Computed values

According to transition-state theory on optB88-vdW//r2SCAN+rVV10 (no better than guessing on published processes), the initial uptake of MoCl5 after the inhibitor pyrrole (100 Pa; a layer with a one-molecule gap in each cell wherever it stays) on bare W(110) versus amorphous Si3N4 with surface densities of 4.3 nm⁻² NH2 and 4.3 nm⁻² NH (P_prec = 10 Pa) (remark: r2SCAN+rVV10 missed its lab check on sticking probabilities; first steps on ideal surfaces, not a film's selectivity; one patch of a glass that a learned potential made; the slab has a lower form; this approach missed its lab check on selectivity; uptake on Si3N4 is rough; uptake on W(110) is rough) has an orders of magnitude by which uptake on W(110) is faster than on Si3N4 at 250 °C of 0.0 and an orders of magnitude by which uptake on W(110) is faster than on Si3N4 at 400 °C of 0.0.